formula & space group & method & remark & theoretical band gap [eV] & experiment \\
\hline
Sr$_{4}$SiP$_{4}$ & P4$_{2}$/nmc, tetragonal & HSE06 & - & 1.23 & - \\
Ca$_{3}$Pd$_{3}$Sn & Cmcm, orthorhombic & r2SCAN & - & 0.00 & - \\
KSr$_{2}$Cr$_{2}$F$_{11}$ & I4/mmm, tetragonal & HSE06 & - & 5.96 & - \\
Li$_{2}$AgCaF$_{8}$ & C2/m, monoclinic & HSE06 & - & 2.19 & - \\
Rb2K2Au2O & Immm & r2SCAN & - & 0.98 & - \\
C$_{18}$H$_{5}$F$_{5}$ & P-1, triclinic & r²SCAN+rVV10 & - & 2.31 & - \\
Cs$_{3}$PuO$_{4}$(OH)$_{2}$·H$_{2}$O & P2$_{1}$/c, monoclinic & r2SCAN & - & 2.37 & - \\
LaScS2 & R3m & HSE06 & - & 0.00 & - \\
Sr$_{2}$InTeSe$_{5}$ & Cmc2$_{1}$, orthorhombic & HSE06 & - & 0.00 & - \\
Rb4U3NbO12 & Im-3m & HSE06 & - & 3.64 & - \\
NaBiCu2F8 & I422 & HSE06 & - & 4.86 & - \\
La$_{3}$Pd$_{6}$Zn$_{2}$Al & P-3m1, trigonal & r2SCAN & - & 0.00 & - \\
NiRhCu & P2$_{1}$/m, monoclinic & HSE06 & - & 0.00 & - \\
C$_{11}$H$_{5}$F$_{4}$NO & P-1, triclinic & HSE06 & - & 3.45 & - \\
Pb$_{4}$Ga$_{4}$GeS$_{12}$ & P-42$_{1}$c, tetragonal & HSE06 & - & 3.13 & band gap = 2.35 eV (tetragonal, approximate) \\
CaFe2O4-type BaHo$_{2}$O$_{4}$ & - & HSE06 & 4f levels left out & 4.77 & - \\
Cu$_{2}$Ag$_{5}$Au$_{4}$ & P2/m, monoclinic & r2SCAN & - & 0.00 & - \\
Hf3Rh4Ge2Si2 & Immm & r2SCAN & - & 0.00 & - \\
Ba2OS & Pnma & HSE06 & - & 3.29 & - \\
Rb$_{3}$OI & P6$_{3}$/mmc, hexagonal & HSE06 & - & 1.87 & - \\
scandium oxybromide & Pmmn, orthorhombic & HSE06 & - & 4.81 & - \\
SrAg$_{2}$Au$_{3}$ & P6/mmm, hexagonal & r2SCAN & - & 0.00 & - \\
Li$_{3}$FeO$_{2}$F$_{2}$ & P2/c, monoclinic & r²SCAN+U & - & 2.52 & - \\
KNa$_{2}$PbF$_{8}$ & P2/m, monoclinic & HSE06 & - & 4.43 & - \\